Calculations on Ge2Mg (R-3m) with vdW-DF2 yield a formation enthalpy of -0.02 eV atom⁻¹.
With LDA, we obtain for Y2ZnGeO6 (R3) a formation enthalpy of -2.88 eV atom⁻¹.
Calculations on SrCaSn2S4 (P2/m) with PBEsol yield a formation enthalpy of -1.29 eV atom⁻¹.
With PBEsol, we obtain for β-ZrSi (Cmcm) a formation enthalpy of -1.03 eV atom⁻¹. Experiment gives ZrSi (phase not stated) a formation enthalpy of -149.5 kJ/mol, or -0.7747 eV/atom.
With PET-OMat-S (machine-learned potential), we obtain for AsBaLi (P6_3/mmc) a formation enthalpy of -0.98 eV atom⁻¹.
Calculations on Al3CuNiRu (P3m1) with PBEsol yield a formation enthalpy of -0.52 eV atom⁻¹.
Calculations on GaHfTi2 (P4/mmm) with LDA yield a formation enthalpy of -0.33 eV atom⁻¹.
With HSE06, we obtain for silver aluminium telluride (AgAlTe2) (P4_2/m) a formation enthalpy of -0.43 eV atom⁻¹.
With r2SCAN, we obtain for CsLiO4Se (F-43m) a formation enthalpy of -1.56 eV atom⁻¹.
With vdW-DF, we obtain for O3PdSr (C2/m) a formation enthalpy of -1.75 eV atom⁻¹.
Calculations on Hf5Ta2 (I4/mmm) with optB88-vdW yield a formation enthalpy of 0.09 eV atom⁻¹.
Calculations on AlAu4Mg3 (P4/mmm) with r2SCAN yield a formation enthalpy of -0.54 eV atom⁻¹.
Calculations on ordered Sn0.125Si0.875C (F-43m) with PBEsol+D3(BJ) (remark: doubtful: it includes the strain energy of another functional's geometry) yield a formation enthalpy of -0.10 eV atom⁻¹.
With HSE06, we obtain for PbSiSn (P3m1) a formation enthalpy of 0.27 eV atom⁻¹.
Calculations on Ba2MgO3 (Immm) with LDA yield a formation enthalpy of -2.58 eV atom⁻¹.
Calculations on CaMgF4 (I41/a) with r2SCAN yield a formation enthalpy of -3.98 eV atom⁻¹.
Calculations on CaTe4Zn3 (P-4m2) with PET-OMAD-S (machine-learned potential) yield a formation enthalpy of -0.60 eV atom⁻¹.
Calculations on Al2InGa (P4/mmm) with SG4 yield a formation enthalpy of 0.08 eV atom⁻¹.
Calculations on B2Al4P5As (P3m1) with PBEsol yield a formation enthalpy of -0.23 eV atom⁻¹.
With r2SCAN, we obtain for Cs2CaCd2Te4 (C2/m) a formation enthalpy of -1.18 eV atom⁻¹.
With r2SCAN, we obtain for P2Sc3Se (Immm) a formation enthalpy of -1.83 eV atom⁻¹.
Calculations on Al2CaPt (R3m) with PET-OMat-S (machine-learned potential) yield a formation enthalpy of -0.77 eV atom⁻¹.
Calculations on ordered In0.5Al0.5As0.25P0.75 (P3m1) with r2SCAN yield a formation enthalpy of -0.50 eV atom⁻¹.
Calculations on AsCs2In (Amm2) with HSE06 yield a formation enthalpy of -0.37 eV atom⁻¹.
With HSE06, we obtain for MnFe2Pd3 (P4/mmm) (remark: not the ground state; doubtful: it relaxed to a cell whose proportions differ from the given one's by over 8%) a formation enthalpy of -0.45 eV atom⁻¹.
With r2SCAN, we obtain for AcBrS (P4/nmm) a formation enthalpy of -2.56 eV atom⁻¹.
Calculations on Ca2NbO7Ta (Cm) with r2SCAN+D3(BJ) yield a formation enthalpy of -3.23 eV atom⁻¹.
With RPA@r2SCAN, we obtain for Mg2NiPd (P4/mmm) a formation enthalpy of -0.43 eV atom⁻¹.
Calculations on BaCaIrLa2 (P4/mmm) with HSE06 (remark: doubtful: it includes the strain energy of another functional's geometry) yield a formation enthalpy of -0.36 eV atom⁻¹.
With HSE06, we obtain for ordered Mg0.25Hg0.5Zn0.25Te (Pmm2) a formation enthalpy of -0.54 eV atom⁻¹.
With SOGGA, we obtain for chalcopyrite GaAs0.5P0.5 (I-42d) a formation enthalpy of -0.32 eV atom⁻¹.
With HSE06, we obtain for Al2LaZn2 (P4/mmm) a formation enthalpy of -0.46 eV atom⁻¹.